First-principles data

1. Tb₆AuSb₅ [C2/m, #12]: r²SCAN shear modulus G 31 GPa, Young's modulus 80 GPa